Calculated properties

[r2SCAN meta-GGA] ScNbFe2 (space group P4/mmm): Nb quadrupolar coupling constant C_Q (absolute value) = 34.7 MHz, highest ν_NQR(Nb) = 5.79 MHz, EFG tensor eigenvalue V_zz for Fe = -0.80 ×10²¹ V/m², (V_xx − V_yy)/V_zz at the Fe site = 0.00
[r2SCAN+rVV10] RbBa2NpS5 (space group Immm): total magnetic moment per atom = 0.00 μB per atom
[r2SCAN meta-GGA] Tb2Ni2Sn (space group No. 71): worst-axis ρ_0λ = 22.1 ×10⁻¹⁶ Ω m²
[r2SCAN meta-GGA] MgHfGa6 (space group P4/mmm): average net Bader charge per Mg atom = 1.61 e, average net Bader charge per Hf atom = 1.31 e, average net Bader charge per Ga atom = -0.49 e
[r2SCAN meta-GGA] ScMgIn (space group No. 156): mean atomic volume = 22.1 Å³/atom
[r2SCAN meta-GGA] ScFeCoB2 (space group No. 119): color coordinate L* = 79, a* = 3, CIE b* = 1, C* (CIELAB color) = 3
[r2SCAN+rVV10] CuSeF (space group No. 12): maximum spin moment within an atomic sphere = 0.21 Bohr magnetons
[HSE06 hybrid DFT] Pt2SbTe2 (space group No. 194): calculated E_gap = 0.00 eV